Simulation summary

BaPbCa2SbBiS (I4mm) by HSE06 (remark: doubtful: the cell and its end members may not have kept one structure) -> energy of mixing ΔE<sub>mix</sub> (reference states: Ba<sub>2</sub>Ca<sub>2</sub>SbBiS and Pb<sub>2</sub>Ca<sub>2</sub>SbBiS, both in space group I4mm) -12.58 meV per atom